PET-OMat-S (machine-learned potential) predicts that orthorhombic Cu3MoN4 [Pmn21, No. 31] (remark: without LO-TO splitting) has an ω_max(Γ) of 729 cm⁻¹.
PBEsol+D3 predicts that AsSCl [P21/m] (remark: without LO-TO splitting) has an ω_max(Γ) of 336 cm⁻¹.
PET-MAD-S 1.6 (machine-learned potential) gives trigonal Ga3AlAs2Sb2 [P3m1, No. 156] (biaxial ε∥ = -2%, (11-20) plane) (remark: without LO-TO splitting) an ω_max(Γ) of 381 cm⁻¹.
r2SCAN meta-GGA gives orthorhombic CaHfO3 [Cmcm, No. 63] (remark: without LO-TO splitting) an ω_max(Γ) of 742 cm⁻¹.
DFT (PBEsol) gives rhombohedral Mg2CdZnSe4 [R3m, No. 160] (remark: without LO-TO splitting) an ω_max(Γ) of 319 cm⁻¹.
r2SCAN meta-GGA predicts that monoclinic CaGe4O9 [C2, No. 5] (remark: without LO-TO splitting) has an ω_max(Γ) of 904 cm⁻¹.
r2SCAN meta-GGA predicts that MgZn2Se3 [P3m1] (remark: without LO-TO splitting) has an ω_max(Γ) of 313 cm⁻¹.
rVV10 predicts that SnBrI3 [P21] (at 1 GPa) (remark: without LO-TO splitting) has an ω_max(Γ) of 236 cm⁻¹.
DFT-LDA predicts that rhombohedral K2PbGeBr6 [R3, No. 146] (under 1.5 GPa pressure) (remark: without LO-TO splitting) has an ω_max(Γ) of 172 cm⁻¹.
DFT (PBEsol) predicts that SrCaSb4 [P-1] (-0.5% biaxial strain in the (001) plane) (remark: without LO-TO splitting) has an ω_max(Γ) of 178 cm⁻¹.
r2SCAN meta-GGA gives monoclinic Ga3AlN3As [Pm, No. 6] (biaxial ε∥ = +2.4%, (001) plane) (remark: without LO-TO splitting) an ω_max(Γ) of 601 cm⁻¹.
r2SCAN meta-GGA gives orthorhombic ReFeB2 [Amm2, No. 38] (remark: without LO-TO splitting) an ω_max(Γ) of 741 cm⁻¹.